formula & case & theory & remark & adsorption energy before reaction (negative if bound) [eV] & reaction energy (from the separated reactants to the separated products) [eV] & reaction energy (from the separated reactants to the separated products, at the best site found) [eV] & reaction energy (from the separated reactants to the adsorbed products, before desorption) [eV] \\
\hline
α-cristobalite SiO2(101) with 4.9 single silanols per nm² & reaction O-H* + Mn(EtCp)2 → O-Mn(EtCp)* + EtCpH (first ligand exchange), 1.63 nm² cell & RPBE//r2SCAN+rVV10 & not checked against measurements; the gas's spin state is unsure & -0.52 & -0.12 & -0.30 & 0.18 \\